Calculated properties

intermetallic TaRu5 [Cmmm]
functional: r2SCAN
density of states at the Fermi level: 0.92 per eV per atom

CaMg14ZnO16 (calcium magnesium zinc oxide) [Pmmm]
functional: HSE06
computed energy gap: 5.35 eV